Simulation summary

Formula  System  Functional  Remark  Atoms-in-molecules (AIM) charge on the In undergoing attack [e]  Partial charge (Bader) on the leaving O [e]
non-crystalline In₂O₃  reaction In-O + HBr → In-Br + H-O of one molecule with one In-O bond, at one 2.06 Å bond picked for a low transition state, with the attacked In bonded to 5 O, and the leaving O to 3 In at angles of 119° and 122° to the bond, before the molecule comes  r2SCAN+rVV10  a learned potential made the glass  1.91  -1.27